Calculated properties

AM05 gives PtZnAgSb (F-43m) a V/N of 17.4 A^3/atom.

PET-OMAD-S (machine-learned potential) predicts that Na3In3SeS5 (P31m) (at 0.5 GPa) has a lowest optical phonon frequency at Γ (imaginary shown as negative) of 79.92 1/cm.

MS-PBEl predicts that Ga4SrBa3Si4 (No. 187) (uniaxial strain ε = -0.75% along [0001]) has a V/N of 26.2 A^3/atom.

PET-OMat-S (machine-learned potential) gives PtCo3Si4 (No. 146) a bulk modulus B of 207 GPa.

DFT-HSE06 gives ZnMgSeS (No. 1) (keeping the MgCdSeS lattice) a lowest optical phonon frequency at Γ (imaginary shown as negative) of 62.17 1/cm.

DFT-HSE06 gives ordered Sn0.5Si0.5O2 (No. 82) a V/N of 18.4 A^3/atom.

DFT-HSE06 gives Al2B4N5P (No. 146) a theoretical energy gap of 4.60 eV.

DFT-PBEsol gives Mn2Ni3Co (No. 156) (remark: without LO-TO splitting) a highest-frequency Γ mode without LO–TO splitting of 320 1/cm.

DFT-HSE06 predicts that rock-salt GaAs (Fm-3m) (remark: doubtful: it includes the strain energy of another functional's geometry) has a relative energy vs. the sphalerite-type polymorph of 426.3 meV/atom.

DFT-r2SCAN gives Ga2Al3PAs4 (No. 44) (under 2 GPa) (remark: without LO-TO splitting) a highest-frequency Γ mode without LO–TO splitting of 436 1/cm.

DFT-r2SCAN predicts that GeC (No. 136) has a static ε_r of 10.4.

DFT-r2SCAN gives GeP2 (No. 205) (under 8 GPa) an electronic density of states near the Fermi level (within about 0.4 eV) of 0.183 states/eV per atom.